Simulation summary

We ran HSE06 on a neutral Mo_Se center in MoS2Se2V (space group #187) (24 atoms per supercell) (remark: doubtful) and found that its cell spin magnetic moment is 4 μB and its highest spin magnetic moment among all atomic sites is 2.623 μB.
When a neutral Br_i center in AuBr3Rb4 (space group #65) (32 atoms per supercell) is calculated with PBEsol, the cell spin magnetic moment is 1 μB and the highest spin magnetic moment among all atomic sites is 0.169 μB.
We ran LDA on an As_O center (site 1 of 2) in ramsdellite titania (on 1 of 16 sublattice sites) (remark: doubtful: the moment doesn't fit the electron count, so bands are partly filled on this k-mesh) and found that its cell spin magnetic moment is 0.783 μB and its highest spin magnetic moment among all atomic sites is 0.504 μB.
When a neutral Mg vacancy (site 1 of 2) in Mg2HfSnO6 (space group R3) (40-atom cell) is calculated with MS-PBEl, the cell spin magnetic moment is 2 μB and the highest spin magnetic moment among all atomic sites is 0.267 μB.
When a Bi_Li center in ferroelectric lithium tantalate (space group #161) (with 12.5% bismuth) is calculated with BEEF-vdW (remark: doubtful: the moment doesn't fit the electron count, so bands are partly filled on this k-mesh), the cell spin magnetic moment is 0.665 μB and the highest spin magnetic moment among all atomic sites is 0.087 μB.
When N substituting for O (4-fold site) in NaC2O2 (space group P21/c) (6.25% N) is calculated with LAK, the cell spin magnetic moment is 1 μB and the highest spin magnetic moment among all atomic sites is 0.449 μB.
We ran PBEsol on a Cr_Si center in CaIrO3-type magnesium metasilicate (with 16.7% chromium) and found that its cell spin magnetic moment is 2 μB and its highest spin magnetic moment among all atomic sites is 1.726 μB.
We ran r2SCAN+rVV10 on a N_O center (3-fold site) in La2O6PbSn (space group #146) (on 1 of 24 sublattice sites) and found that its cell spin magnetic moment is 1 μB and its highest spin magnetic moment among all atomic sites is 0.287 μB.
When a neutral O_i center in Mg3S5Te3Zn5 (space group #156) (48 atoms per supercell) is calculated with PBEsol (remark: doubtful), the cell spin magnetic moment is 0.375 μB and the highest spin magnetic moment among all atomic sites is 0.055 μB.
We ran MS2 on a neutral V_As center (site 3 of 5) in Al3As5In3Sb (space group #156) (36 atoms per supercell) (remark: doubtful: the moment doesn't fit the electron count, so bands are partly filled on this k-mesh) and found that its cell spin magnetic moment is 0.875 μB and its highest spin magnetic moment among all atomic sites is 0.099 μB.
We ran r2SCAN+rVV10 on a neutral Br_Pd center in BrK5O2Pd (space group #123) (36 atoms per supercell) and found that its cell spin magnetic moment is 1 μB and its highest spin magnetic moment among all atomic sites is 0.008 μB.
We ran PBEsol on a neutral Mn vacancy in MnGa6 (space group Cmcm) (28-atom cell) (remark: doubtful) and found that its cell spin magnetic moment is 0.378 μB and its highest spin magnetic moment among all atomic sites is 0.263 μB.
When a neutral Ga_As center (site 4 of 4) in Al6As4GaP3 (space group #44) (28 atoms per supercell) is calculated with MS1 (remark: doubtful: the moment doesn't fit the electron count, so bands are partly filled on this k-mesh), the cell spin magnetic moment is 1 μB and the highest spin magnetic moment among all atomic sites is 0.189 μB.
We ran optPBE-vdW on a S_Cl center (2-fold site) in Cl6IrK2Na (space group #87) (on 1 of 18 sublattice sites) and found that its cell spin magnetic moment is 1.001 μB and its highest spin magnetic moment among all atomic sites is 0.327 μB.
We ran r2SCAN+rVV10 on a neutral Li_i center in LiInP2O7 (lithium indium diphosphate) (space group #4) (44 atoms per supercell) and found that its cell spin magnetic moment is 1 μB and its highest spin magnetic moment among all atomic sites is 0.251 μB.
We ran PBEsol on a Mn_Cu center in stannite-type copper zinc tin sulfide (with 12.5% manganese) (remark: doubtful: the moment doesn't fit the electron count, so bands are partly filled on this k-mesh) and found that its cell spin magnetic moment is 4.446 μB and its highest spin magnetic moment among all atomic sites is 3.746 μB.
When a Ta_W center (site 1 of 3) in WSe2 (tungsten diselenide) (space group #187) (on 1 of 12 sublattice sites) is calculated with PBEsol (remark: doubtful), the cell spin magnetic moment is 0.000 μB and the highest spin magnetic moment among all atomic sites is 0.000 μB.
When a Nb_V center in O7Si2SrV (space group #11) (on 1 of 4 sublattice sites) is calculated with LDA+U (remark: doubtful: the run may have ended in a false, metastable or unconverged electronic or spin state), the cell spin magnetic moment is 2 μB.
When a N_O center in CaLa2O4 (space group #227) (on 1 of 32 sublattice sites) is calculated with WC, the cell spin magnetic moment is 1 μB and the highest spin magnetic moment among all atomic sites is 0.805 μB.
We ran LDA on a neutral Pb_Te center in Pb4SSe2Te (space group #10) (32 atoms per supercell) and found that its cell spin magnetic moment is 0.000 μB and its highest spin magnetic moment among all atomic sites is 0.000 μB.
When an Au_Pt center (6-fold site) in Pt5Pu (space group #216) (on 1 of 20 sublattice sites) is calculated with BEEF-vdW (remark: not the ground state; doubtful), the cell spin magnetic moment is 16.54 μB.
When a Bi_Se center in ordered Cd0.25Hg0.75Se (space group #121) (on 1 of 16 sublattice sites) is calculated with r2SCAN (remark: doubtful: the moment doesn't fit the electron count, so bands are partly filled on this k-mesh), the cell spin magnetic moment is 0.750 μB and the highest spin magnetic moment among all atomic sites is 0.206 μB.
When a Nb_U center (10-fold site) in Al2Si3U3 (space group #108) (on 1 of 12 sublattice sites) is calculated with PBEsol+SOC (remark: doubtful: the result may owe much to the strain of another method's geometry), the cell spin magnetic moment is 2.215 μB and the highest spin magnetic moment among all atomic sites is 1.140 μB.
When ScAg3As2O7N (space group Cm) (far pair) is calculated with LDA (remark: doubtful), the cell spin magnetic moment is 0.339 μB and the highest spin magnetic moment among all atomic sites is 0.086 μB.